Calculated properties

Within GGA-PBE, Pb2TiVS6 (#25) is found to have a magnetization M of 0.10 μB per atom.

Within GGA-PBEsol, MnMoN2 (#187) ((11-20)-plane biaxial strain: -1%) is found to have a magnetization M of 0.00 μB per atom.

Within GGA-PBE, Nb2Co3Si Laves phase is found to have a magnetization M of 0.00 μB per atom.

Fe2Pt (#164) was studied in GGA-PBEsol, where its magnetization M equals 1.93 μB per atom.